r2SCAN on HSE06 geometries run on rutile GeO2 (space group P42/mnm), Sb on Ge's site next to a vacancy of Ge, charge -2, spin 1/2, about C1 symmetry, nucleus: Ge with 6 O at 1.85 to 1.91 Å, 1.91 Å from the atom with the most spin finished: ⁷³Ge quadrupolar coupling constant = 12.3 MHz, ∫(ρ↑ − ρ↓) dV over the atom's Voronoi cell = -0.009 electrons